Computed values

## Mo$_2$CoNiSi$_2$(11$\bar{2}$0) (R3m, no. 160), 7.7 Å film
r2SCAN results
γ$_{surf}$: 1.96 J/m^2

## RbLiCuAs (P2$_1$/m, no. 11)
PET-MAD-S 1.6 (machine-learned potential) results
isotropic shear modulus μ (Hill approximation): 12.19 GPa
Hill Young's modulus E$_H$: 31.62 GPa
Γ-point frequency of the computational cell's topmost phonon branch: 368.8 cm⁻¹
Voigt-Reuss-Hill Poisson ratio ν$_{VRH}$: 0.297
v$_L$ (polycrystal): 3.341 km s⁻¹
v$_t$ (polycrystal): 1.796 km s⁻¹

## Cu$_3$AsSe$_4$ (P$\bar{4}$3m, no. 215), phosphorus atom occupying a selenium lattice site, 25% P
r2SCAN results
a-axis length: 5.466 angstrom
average distance from the dopant site to its 4 nearest neighbors: 2.248 angstrom
relative variation of the volume per atom: -4.813 %

## Pd2AsTe, (11-20) film, about 8 Å thick, with Se for the outermost Te
PBEsol results
remark: doubtful
mean density of states in a window of roughly ±0.2 eV centred on E$_F$: 0.451 states/eV per atom